[DFT (PBE)] Ti3C2Cr (P63/mmc): electronic DOS in a window of about ±0.4 eV centered on the Fermi energy = 0.554 states/eV per atom, near-EF spin polarization = 5.44 %, largest single-site spin moment (m_max) = 2.079 μ_B
[DFT (PBE)] W2ReO9 (Cmmm, No. 65): electronic DOS in a window of about ±0.4 eV centered on the Fermi energy = 0.135 states/eV per atom
[DFT-LDA] SnZnS2 (P4/mmm, No. 123): electronic DOS in a window of about ±0.4 eV centered on the Fermi energy = 0.313 states/eV per atom
[DFT-LDA] VMn2Al (P42/mmc) (remark: doubtful): electronic DOS in a window of about ±0.4 eV centered on the Fermi energy = 0.817 states/eV per atom, largest single-site spin moment (m_max) = 1.195 μ_B [measured: VMn2Al (L21, Fm-3m): ordered moment = 1.5 μB (for Mn, 298 K, neutron powder diffraction)]
[r2SCAN meta-GGA] spinel LiTi2O4 (Fd-3m): electronic DOS in a window of about ±0.4 eV centered on the Fermi energy = 0.327 states/eV per atom
[r2SCAN meta-GGA] Pt4SSe5Te2 (P3m1, No. 156): electronic DOS in a window of about ±0.4 eV centered on the Fermi energy = 0.267 states/eV per atom
[r2SCAN meta-GGA] PbSiCSn (Cm, No. 8), pressurized to 0.5 GPa: electronic DOS in a window of about ±0.4 eV centered on the Fermi energy = 0.312 states/eV per atom
[r²SCAN+D3(BJ)] TaW3S8 (Pmm2, No. 25), +2% biaxial strain parallel to (010), zero out-of-plane strain: electronic DOS in a window of about ±0.4 eV centered on the Fermi energy = 0.193 states/eV per atom, E_strained − E_unstrained = 12.88 meV/atom, average in-plane stress (σxx + σyy)/2 (tensile > 0) = 5.606 GPa
[rev-vdW-DF2] Mo3ReS8 (Pmm2, No. 25): electronic DOS in a window of about ±0.4 eV centered on the Fermi energy = 0.260 states/eV per atom
[DFT (PBEsol)] Ag2CuAl (C2/c): electronic DOS in a window of about ±0.4 eV centered on the Fermi energy = 0.269 states/eV per atom
[r2SCAN meta-GGA] Ir5B4 (P63/mmc), +3% biaxial strain in the (0001) plane: electronic DOS in a window of about ±0.4 eV centered on the Fermi energy = 0.380 states/eV per atom
[DFT (PBEsol)] Pb3SiS8 (R-3m), -0.8% biaxial strain in the (0001) plane: electronic DOS in a window of about ±0.4 eV centered on the Fermi energy = 0.298 states/eV per atom